Simulation summary

[DFT-PBEsol] NbO₅Ta [Pm], +1% axial strain in the [100] direction: CBM effective mass = 0.61 m_e